We ran HSE06 on Cs2K2SnGeF12 (space group C2) and found that its energy of mixing from CsKSnF6 and CsKGeF6 in the P312 structure is 0.763 meV/atom.